{"formula": "CaY₂ZrO₆ (calcium yttrium zirconium oxide)", "sg": "R3, rhombohedral", "case": "Co-for-Zr substitution", "xc": "r2SCAN with HSE06 band edges", "remark": "further charges may be stable", "transition level ε(-1/-2) measured from the VBM [eV]": 3.18, "transition level ε(-1/-2) measured down from the CBM [eV]": 3.05, "transition level ε(-2/-3) measured from the VBM [eV]": 5.47, "transition level ε(-2/-3) measured down from the CBM [eV]": 0.76}
{"formula": "CaZnF4", "sg": "I41/a", "case": "Ca vacancy", "xc": "r2SCAN with HSE06 band edges", "zero-phonon energy for electron capture at a centre of charge 0 [eV]": 6.45, "relaxation energy for electron capture in charge state 0 [eV]": 3.10, "peak emission energy E_em for electron capture at charge 0 (if radiative) [eV]": 3.36, "PL FWHM (300 K, electron capture, initial charge 0) [eV]": 1.10}
{"formula": "Cs₃Al₂Sb₃ (cesium aluminum antimonide)", "sg": "P2₁/m, monoclinic", "case": "interstitial H atom, under the most favorable growth conditions for the defect", "xc": "r2SCAN+rVV10 with HSE06 band edges", "defect formation energy at the valence band maximum (q = +1) [eV]": 0.62, "defect formation energy at the valence band maximum (q = -1) [eV]": 2.05}
{"formula": "α-Ta₅Si₃(001) slab", "sg": "I4/mcm, tetragonal", "case": "top layer Si, then 2 Ta", "xc": "DFT-r2SCAN", "work function φ [eV]": 4.78}